When a complex of a silicon-site vacancy and a substitutional phosphorus impurity at the silicon site in 4H-SiC (4H polytype, charge -1, spin 1, on the hexagonal site of Si and the quasi-cubic site of Si, about Cs symmetry, nucleus: Si with 4 C at 1.82 to 1.92 Å, 3.68 Å from the atom with the most spin) is calculated with r²SCAN on HSE06 geometries, the spin density integrated over the atom's Voronoi cell is 0.000 electrons.
We ran PBEsol on HSE06 geometries on an interstitial germanium atom in diamond cubic Si (charge +1, spin 1/2, about C3v symmetry, nucleus: Si with 4 Si at 2.35 to 2.36 Å, 5.76 Å from the atom with the most spin, mean of 3 alike) (remark: this charge is never the stable one; probably depends on the cell's size) and found that its spin density integrated over the atom's Voronoi cell is 0.005 electrons.